Calculated properties

- RhIr9Nb2 (space group P4/mmm), neutral vacancy on the iridium sublattice (site 4 of 4), 48-atom supercell: DFT-PBEsol average DOS within approximately ±0.4 eV of the Fermi level 0.811 states/eV per atom
- Ga2Al2AsSb3 (space group Cm), neutral Al-on-Ga antisite (site 4 of 4), 48-atom cell, from the pure elements: DFT-HSE06 (remark: doubtful: it includes the strain energy of another functional's geometry) formation energy E_f -0.1 eV
- Bi2OS2 (space group Cmc21): evGW0@PBEsol photon energy at which the absorption coefficient reaches 10 μm⁻¹ 2.627 eV, power reflection coefficient at 589 nm 33.04 %, n at 589 nm 3.704, extinction coefficient k at 589 nm 0.004, n at 193 nm 1.318, extinction coefficient k at 193 nm 2.090
- PdCaF5 (space group C2/c), oxygen replacing fluorine (site 1 of 3), x_O = 5%: DFT-HSE06 (remark: doubtful: a missing or small moment may come from starting with too little spin, or none) net μ_spin per cell 1 Bohr magnetons, maximum local spin moment 0.672 Bohr magnetons
- TeSe2, chlorine replacing selenium in a sheet, 1-in-24 replacement: DFT-PBEsol (remark: doubtful) IP 5.3 eV
- Ga3Al2P5 (space group C2), (100) surface, 4.3 Å film: HISS IP 5.5 eV
- L12 Pt3Cr, silver replacing chromium, 1-in-8 replacement: DFT-PBEsol (remark: doubtful) ΔE_sub 0.9 eV
- TiTl2LiCl6 (space group R-3): DFT-HSE06 magnetic moment per atom 0.1 Bohr magnetons per atom